Simulation summary

formula  space group  theory  magnetization M [Bohr magnetons per atom]
tetragonal O₄Pb₂Th  P4/nmm  r2SCAN meta-GGA  0.00
MnBrCl  Pmn21  HSE06 hybrid DFT  0.00
U2AsP  P63/mmc  r2SCAN meta-GGA  0.00
tetragonal Ba₃F₅MnSb  P4/nmm  DFT (PBEsol)  0.00
trigonal Al₂AsO₆Tl  P312  r2SCAN+rVV10  0.00
orthorhombic CsLiS₃Ti  Cmcm  r2SCAN+rVV10  0.00
β-copper(I) tetraiodomercurate(II)  I4̄2m  r2SCAN meta-GGA  0.00
orthorhombic AsCuLi₂O₄  Pmn2₁  r2SCAN meta-GGA  0.00
orthorhombic CsCu₃S₄Zr  C222₁  r2SCAN+rVV10  0.00
trigonal C₆FeN₆Ni₂  P3̄1m  r2SCAN meta-GGA  0.27
monoclinic FeSbSe  P2₁/c  r2SCAN meta-GGA  0.00
orthorhombic AgBiS₂ (silver bismuth sulfide)  Pnnm  r2SCAN+D4  0.00
tetragonal S₄SnTl₄  P4̄2₁c  r2SCAN meta-GGA  0.00
K2Fe3S4  Ibam  r2SCAN meta-GGA  0.00
orthorhombic N₃SnTh  Pbam  r2SCAN meta-GGA  0.00
hexagonal Se₂TaTl  P6̄m2  r2SCAN meta-GGA  0.00